First-principles data

## product complex of the gas-phase reaction HN(CH3)2 + Si(OH)3(Si(OH)3) → SiH(OH)3 + Si(OH)3(N(CH3)2), singlet; second reactant: a molecular model of an oxygen vacancy, which is an Si-Si bond; surface modeled: silica
PBE0-D3(BJ)//ωB97X-D3(BJ) results
remark: not checked against measurements
enthalpy relative to the separated reactants at 298 K: -132.3 kJ/mol

## (1,5-cyclooctadiene)(ethylcyclopentadienyl)iridium adsorbed on α-cristobalite SiO2(101) with 4.9 single silanols per nm², coverage 0.61 per nm², intact
RPBE-D3//r²SCAN+rVV10 results
remark: the same calculation in r2SCAN+rVV10 missed its lab check
binding energy to the surface (negative if bound): -0.95 eV

## Nb single atom + V_S(top) in free-standing 1T-PtS<sub>2</sub> monolayer, at its adsorption site for approach from above
r²SCAN+rVV10 results
remark: this method missed its lab check
out-of-plane position relative to the sheet centre plane: 1.24 angstrom

## baddeleyite (zirconia), complex of an O interstitial and an O interstitial (O<sub>i</sub>–O<sub>i</sub>), charge +2, C1 symmetry, local vibrational mode: the 2nd highest of 2
RPBE at r²SCAN's lattice results
remark: its lab check passed, but had no case like this; may lie within the host's longitudinal optical band
wave number within the harmonic approximation: 809 1/cm

## gaseous [GaMe2Cl]2
PBE0-D3(BJ) results
dipole moment μ: 0.01 D
highest occupied molecular orbital (HOMO) energy: -7.68 eV
theoretical HOMO/LUMO gap, ΔE<sub>H</sub>-L: 7.24 eV
ZPE correction to the electronic energy: 387.3 kJ/mol
standard entropy S° at 298 K: 531 J/(mol K)
harmonic wavenumber of the most intense infrared absorption: 778 1/cm

## PCl<sub>3</sub> on an otherwise clean W(110) surface, coverage 0.88 per nm², reacted: split into P (on W) and 3 × Cl (on W), 3 P-Cl bonds opened
vdW-DF2 results
remark: the same calculation in r2SCAN+rVV10 missed its lab check; other products may be lower
adsorption energy of the reacted state relative to the gas-phase molecule (negative if exothermic): -6.77 eV

## bare CoSi2(111), ending in a Si-Co-Si trilayer, surface Co atom (bonded to 6 Si, and to C and Al of the adsorbate; level with the adsorbate-free surface's top heavy atom) beside intact adsorbed AlEt3, coverage 0.91 per nm²
RPBE ΔSCF on r²SCAN+rVV10 geometries results
remark: its lab check passed, but had no case like this; at best metastable, as a reacted form is lower
Co 2p3/2 chemical shift referenced to the substrate's own Co 2p3/2 line: -0.11 eV

## gas-phase abstraction Ir(EtCp)(cod) + OH → Ir(cyclo[C(CH2CH2)CHCHCHCH])(cod) + H2O, cod: 1,5-cyclooctadiene
PBE0-D3(BJ)//ωB97X-D3(BJ) results
remark: the same calculation in ωB97M-V missed its lab check on activation energies
enthalpy of activation at 298 K (doublet pathway, from separated reactants): -29.7 kJ/mol